Mo2SSe3 (P-3m1) (+0.75% biaxial strain in the (0001) plane) was studied in r²SCAN+D3(BJ), where its length of lattice vector a equals 3.290 Å, its lattice parameter c equals 25.61 Å, its ρ_calc equals 6.376 g/cc, its mean nearest-neighbour distance equals 2.491 Å, its d_min(Mo–first shell) equals 2.422 Å and its distance from molybdenum to the furthest atom in its first coordination sphere equals 2.531 Å.